Computed values

According to HISS, a (11-20) slab of KTbS2 (#166) (4.0 Å thin film) has a calculated bandgap of 4.20 eV.